Simulation summary

Compound, Space group, Case, Functional, Remark, Result
SrAuCd, Pnma, "after r2SCAN structural relaxation, unit cell with b < a < c", PBEsol, -, ballistic conductance per unit area across the (111) plane 0.449 ×10¹⁵ S/m²
Al_Si at the Σ11 (113)[1-10] symmetric tilt grain boundary in CaF2-type NiSi₂, -, one solute per 0.72 nm² of boundary area, PBEsol, not checked against measurements, "Rice-Wang ΔW_sep per solute, most favorable free-surface site on either side of the fracture (< 0 embrittling) 0.41 eV"
[Bi(H₂O₂)(OH)(H₂O)₄]2+ in water, -, "distorted pentagonal pyramidal, singlet, ligand bound by 1 OH, protonated at O and coordinated O; ligand, in any protonation state: peroxide", B3LYP-D4/C-PCM with no outer waters, -, highest ν_harm 3813 1/cm
interstitial H near the interface of HfO2 on Si(001), -, "0.3 Å into the Si from interface 1, the upper (001) face of Si against HfO2, bonded to 1 O at charge +1, bonded to 2 Hf at charge -1", r²SCAN, one site in one model; one charge is only metastable; its depth differs with its charge; the same calculation in HSE06 missed its lab check, "E_t − E_v (+1/-1), Si 1.09 eV"